We ran HISS+SOC on a (010)-oriented BiBa₂KO₅ surface in No. 71 (slab thickness = 12.9 Å) (remark: doubtful: it includes the strain energy of another functional's geometry) and found that its surface energy is 0.70 J/m².
We ran rVV10 on a (110)-oriented B2 IrSc surface in No. 221 (slab thickness = 6.8 Å) (remark: doubtful: it includes the strain energy of another functional's geometry) and found that its surface energy is 1.96 J/m².
When a (110)-oriented Rh₄Mo surface in No. 87 (slab thickness = 4.3 Å) is calculated with hybrid DFT (HSE06) (remark: doubtful: it includes the strain energy of another functional's geometry), the surface energy is 2.75 J/m².
We ran DFT (PBEsol) on a (100)-oriented Ru₃Nb surface in No. 139 (slab thickness = 5.8 Å) and found that its surface energy is 3.12 J/m².